Q: What does r2SCAN meta-GGA give for Pt$_{3}$Se$_{8}$Ta$_{2}$ in Pbam, No. 55?
A: The volume is 23.3 Å³/atom.

Task: estimate the HSE06 hybrid DFT result for O$_{15}$Pb$_{5}$Ta$_{4}$ in C2, No. 5.
Answer: volume 13.9 Å³/atom

Q: What does r2SCAN meta-GGA give for Hf$_{2}$O in P$\bar{3}$m1, No. 164?
A: The phonon-limited resistivity at 300 K along the best direction in r2SCAN is 14.36 μΩ cm, the ratio of the highest to the lowest resistivity by direction in r2SCAN is 2.12, the phonon-limited resistivity at 77 K by Ziman's formula in r2SCAN is 2.96 μΩ cm, the rise of the phonon-limited resistivity with temperature at 300 K in r2SCAN is 0.38 % per K, the Drude lifetime of the electrons at 300 K in r2SCAN is 11.6 fs and the plasma energy in r2SCAN is 4.36 eV.

Task: estimate the r2SCAN+rVV10 result for As$_{2}$Cs$_{5}$K in P4/mmm, No. 123.
Answer: density 4.38 g/cm³, energy above competing phases 64 meV/atom and cohesive energy 1.77 eV/atom

Task: estimate the r2SCAN meta-GGA result for antiperovskite Ca3TlN.
Answer: calculated band gap 0.00 eV

When GeLi2O3 (Cmc21) is measured, the density is 3.49 g/cm³ (single crystal).
Task: estimate the r2SCAN meta-GGA result for GeLi$_{2}$O$_{3}$ in Cmc2$_{1}$, No. 36.
Answer: density 3.50 g/cm³, energy above competing phases 14 meV/atom and cohesive energy 4.69 eV/atom

Q: What does DFT (PBEsol) give for LiCoAl2 in Fm-3m?
A: The density is 4.07 g/cm³ and the states at Fermi level is 0.55 per eV per atom.

Task: estimate the r2SCAN+rVV10 result for Ag$_{3}$AsI$_{6}$ in R3, No. 146.
Answer: calculated band gap 1.76 eV

Q: What does r2SCAN+rVV10 give for CsSe$_{9}$W$_{3}$ in P1, No. 1?
A: The density is 6.66 g/cm³, the cohesive energy is 4.42 eV/atom and the states at Fermi level is 0.101 per eV per atom.

Q: What does r2SCAN with independent particles and HSE06's gap give for CaS$_{4}$SiSn in Pnma, No. 62 (gap: HSE06, wavelength: 589, thickness: 500)?
A: The spread of the onset of absorption between polarisations is 0.03 eV, the absorption coefficient at 589 nm is 0.00 per μm, the electronic permittivity by independent particles is 5.59 and the Abbe number is 11.4.

Q: What does r2SCAN meta-GGA give for BCMoW in Cmcm, No. 63?
A: The density is 12.13 g/cm³, the energy above competing phases is 149 meV/atom, the cohesive energy is 7.05 eV/atom and the states at Fermi level is 0.34 per eV per atom.

Q: What does HSE06 hybrid DFT give for Na$_{6}$O$_{5}$Sn in I4mm, No. 107?
A: The formation energy is -1.47 eV/atom.